{"formula": "PtRhMoTa", "sg": "Pmmm", "xc": "DFT (PBEsol)", "polycrystalline transverse sound velocity [km/s]": 3.069, "Debye temperature derived from elastic moduli [K]": 412.1}
{"formula": "Na2HgSiS3Te", "sg": "Cm", "xc": "DFT (PBEsol)", "polycrystalline transverse sound velocity [km/s]": 1.632, "Debye temperature derived from elastic moduli [K]": 186.9}
{"formula": "BiTl2YSe3S", "sg": "Pm", "xc": "SevenNet-0 (machine-learned potential)", "polycrystalline transverse sound velocity [km/s]": 1.454, "Debye temperature derived from elastic moduli [K]": 156.8}
{"formula": "Ge3C", "sg": "R3m", "xc": "DFT (PBEsol)", "polycrystalline transverse sound velocity [km/s]": 2.983, "Debye temperature derived from elastic moduli [K]": 383.7}
{"formula": "ordered In0.2Ga0.8P", "sg": "Imm2", "xc": "PET-MAD-S 1.6+D3(BJ) (machine-learned potential)", "polycrystalline transverse sound velocity [km/s]": 3.240, "Debye temperature derived from elastic moduli [K]": 388.9}
{"formula": "Pd4In3Ca", "sg": "Im-3m", "xc": "PET-OMAD-S (machine-learned potential)", "polycrystalline transverse sound velocity [km/s]": 1.849, "Debye temperature derived from elastic moduli [K]": 238.0}
{"formula": "Rb4Li2BiSb", "sg": "Amm2", "xc": "HSEsol", "polycrystalline transverse sound velocity [km/s]": 1.412, "Debye temperature derived from elastic moduli [K]": 138.0}
{"formula": "ZnAl2Fe9", "sg": "P-3m1", "xc": "MACE-MPA-0 (machine-learned potential)", "polycrystalline transverse sound velocity [km/s]": 2.571, "Debye temperature derived from elastic moduli [K]": 376.9}
{"formula": "Bi3InSb4O12", "sg": "P1", "xc": "SevenNet-l3i5 (machine-learned potential)", "remark": "doubtful: it relaxed to a cell whose proportions differ from the given one's by over 8%", "polycrystalline transverse sound velocity [km/s]": 1.515, "Debye temperature derived from elastic moduli [K]": 183.2}
{"formula": "Ca2SiSe4", "sg": "Ama2", "xc": "DFT (PBEsol)", "polycrystalline transverse sound velocity [km/s]": 2.096, "Debye temperature derived from elastic moduli [K]": 237.8}
{"formula": "Al6AsN5", "sg": "P31m", "xc": "PET-OMAD-S (machine-learned potential)", "polycrystalline transverse sound velocity [km/s]": 4.996, "Debye temperature derived from elastic moduli [K]": 723.7}
{"formula": "GaTlCu2Se4", "sg": "I-4", "xc": "DFT (PBEsol)", "polycrystalline transverse sound velocity [km/s]": 1.917, "Debye temperature derived from elastic moduli [K]": 224.2}